Al4P3As (Amm2, orthorhombic), -3% isotropic strain within the (010) plane | r2SCAN meta-GGA | longest center-to-vertex distance in the Al coordination polyhedron: 2.416 Å | out-of-plane strain ε⊥ for the (010) orientation: 2.030 %
Na2LiRhH6 (P-3m1, trigonal), +1.6% isotropic strain within the (0001) plane | PET-MAD-S 1.6 (machine-learned potential) (remark: without LO-TO splitting) | highest optical phonon frequency at Γ: 1868 cm-1
Al2S2Se (Imm2, orthorhombic) | DFT-LDA | mean atomic volume: 21.4 Å3/atom
Y2H2O2SeS (Pm, monoclinic) | SevenNet-0 (machine-learned potential) | mean atomic volume: 18.6 Å3/atom
CsLiZnS2 (I-4m2, tetragonal) | HSE06 hybrid DFT | computed minimum direct band gap: 3.774 eV
Cu2GaScTe4 (I-4, tetragonal), in the Cu2GaAlTe4 lattice | DFT (PBEsol) | ⟨dNN⟩: 2.553 Å | average distance from the Sc site to its 4 nearest neighbors: 2.737 Å
Ga3AlBP5 (R3m, rhombohedral), -2.25% [11-20] uniaxial strain | HSE06 hybrid DFT | mean strain normal to the load axis: 0.499 %
Ca4AsSeSCl (I-4m2, tetragonal), +1% [100] uniaxial strain | DFT (PBEsol) | min. optical phonon freq. at Γ (imag. as negative): 88.92 cm-1